Calculated properties

At the HSE06 hybrid DFT level, the oxygen vacancy with added NH near the interface of orthorhombic Hf0.5Zr0.5O2(100) on amorphous SiO2 (d = 0.3 Å from interface 1, in the o-Hf0.5Zr0.5O2 region) (remark: one site in one model; a metastable level; the passivant doesn't stay bonded at the defect; a nearby site is lower; a lower state of another sort isn't counted; includes a wider rearrangement of the stack; its depth differs with its charge; this method missed its lab check) shows an ε(+3/+2) − E_VBM (orthorhombic Hf0.5Zr0.5O2) of 2.22 eV.